First-principles data

formula & symmetry & case & theory & calculated band gap [eV] \\
\hline
Mg₄ScZn₅ & P4/mmm & (101) facet, 12.8 Å thick layer & HSE06 & 0.00 \\